Calculations on the reaction Ru(Me-amd)* → Ru(CH3NC(CH3)NCH2)* + H* on Ru(10-15) (Me-amd: N,N'-dimethylacetamidinate) with harmonic transition-state theory on rev-vdW-DF2 (remark: this method missed its lab check on barriers) yield a log10 of the forward rate constant in s⁻¹ at 200 °C of 7.8, a log10 of the forward rate constant in s⁻¹ at 300 °C of 8.7, a log10 of the forward rate constant in s⁻¹ at 400 °C of 9.3 and a log10 of the reverse rate constant in s⁻¹ at 300 °C, per site at unit coverages of 5.1.
Calculations on the reaction Mo((CH3)3CN)2(N(CH3)2)2* → Mo(CH3C(CH2)(CH3)N)((CH3)3CN)(N(CH3)2)2* + H* on Mo(110) precovered with 2.3 (CH3)3CN per nm² (1.75 nm² cell) with harmonic transition-state theory on rev-vdW-DF2 (remark: this method missed its lab check on clean surfaces' barriers; may be too fast, as any rise to the separated fragments isn't counted) yield a log10 of the forward rate constant in s⁻¹ at 200 °C of 8.6, a log10 of the forward rate constant in s⁻¹ at 300 °C of 9.3, a log10 of the forward rate constant in s⁻¹ at 400 °C of 9.9 and a log10 of the probability of reaction per impinging gas molecule at 300 °C, provided the layer does not block it of -0.8.